DFT results

According to DFT (r2SCAN), intermetallic Y3RhGa3 (C2/m) has a mean Bader charge on yttrium atoms of 1.62 e, a mean Bader charge on rhodium atoms of -1.45 e and a mean Bader charge on gallium atoms of -1.13 e.
According to r²SCAN+rVV10, C9H9NO3 (P-1) has a mean Bader charge on carbon atoms of 0.14 e, a mean Bader charge on hydrogen atoms of 0.08 e, a mean Bader charge on oxygen atoms of -0.75 e and a mean Bader charge on nitrogen atoms of 0.25 e.